Simulation summary

amorphous SiCN:H dielectric whose H atomic fraction is 39% (represented by Si36N22C28H54), reaction Si-N + CH3OH → Si-OCH3 + H-N of one molecule with one Si-N bond, at one 1.77 Å bond picked for a low transition state, with the attacked Si bonded to 2 N and 2 C, and the leaving N to 1 H and 2 Si at angles of 116° and 118° to the bond, with the molecule beside it, before it reacts
functional: r²SCAN+rVV10
remark: the glass is a bond-switching model
Si–N distance for the scissile bond (attacked to departing atom): 1.78 Å
distance from the molecule-derived O to the attacked Si site: 4.04 Å
distance between the attacking molecule's oxygen and the transferring hydrogen: 0.98 Å
r(leaving N···transferred H): 2.07 Å